Computed values

PtB₂SiO₆ in R3̄ | AM05 | DOS near E_F (about ±0.2 eV) 0.950 states/eV per atom
Ta5Mo in Cmmm, at 12 GPa | DFT-r2SCAN | longest Mo–X distance (X = first-shell neighbor) 2.793 Å | change in cell volume -5.051 %